{"formula": "CaScCu₂Ge₂", "sg": "P-3m1", "xc": "DFT (r2SCAN)", "a [Å]": 4.213, "lattice constant c [Å]": 7.096}
{"formula": "ordered Sn₀.₂Ge₀.₆Si₀.₂", "sg": "Imm2", "xc": "DFT (r2SCAN)", "a [Å]": 4.096, "b-axis lattice constant [Å]": 4.101, "lattice constant c [Å]": 29.11}
{"formula": "RuAl₂", "sg": "I4/mmm", "case": "point defect Pb(Ru), with 6.25% lead", "xc": "DFT (r2SCAN)", "a [Å]": 3.174, "lattice constant c [Å]": 8.389, "⟨dNN⟩ (dopant site, 14-fold coordination) [Å]": 2.927, "volume change per atom [%]": 2.690}
{"formula": "scheelite hafnium germanate", "case": "point defect Pt(Hf), sublattice concentration 1/4", "xc": "DFT (r2SCAN)", "a [Å]": 4.835, "lattice constant c [Å]": 10.70, "⟨dNN⟩ (dopant site, 8-fold coordination) [Å]": 2.257, "volume change per atom [%]": 0.820}
{"formula": "Pt₂B", "sg": "P6₃/mmc", "case": "point defect Na(Pt), sublattice concentration 1/16", "xc": "DFT (PBEsol)", "a [Å]": 2.916, "lattice constant c [Å]": 10.34, "⟨dNN⟩ (dopant site, 3-fold coordination) [Å]": 2.519, "volume change per atom [%]": 1.095}
{"formula": "ordered In₀.₄Ga₀.₆P₀.₈As₀.₂", "sg": "Cm", "xc": "hybrid DFT (HSE06)", "a [Å]": 13.30, "b-axis lattice constant [Å]": 4.004, "lattice constant c [Å]": 9.853, "ρ [g/cm³]": 4.627, "average nearest-neighbor distance [Å]": 2.418, "interaxial angle β in the conventional cell [deg]": 119.3}
{"formula": "thallium bromide (TlBr)", "sg": "P6₃/mmc", "case": "point defect Zn(Tl), sublattice concentration 1/18", "xc": "DFT (r2SCAN)", "a [Å]": 4.501, "lattice constant c [Å]": 8.452, "⟨dNN⟩ (dopant site, 6-fold coordination) [Å]": 2.819, "volume change per atom [%]": -0.022}
{"formula": "BaLaPd₂Sb₂", "sg": "P-3m1", "case": "point defect P(Sb), sublattice concentration 1/8", "xc": "DFT (r2SCAN)", "a [Å]": 4.564, "lattice constant c [Å]": 9.075, "⟨dNN⟩ (dopant site, 3-fold coordination) [Å]": 2.443, "volume change per atom [%]": -2.213}